- B2H6 adsorbed on fluorinated rutile TiO2(110), with 5.2 terminal F and 5.2 bridging F per nm², coverage 0.87 per nm², intact: r2SCAN+rVV10 (remark: the surface is metastable, as it has a lower form; at best metastable, as a reacted form is lower in r2SCAN+rVV10) closest-contact distance between adsorbate H and surface F atoms not bonded to each other 2.47 angstrom, largest change in d(B–H) from the free to the adsorbed molecule 0.005 angstrom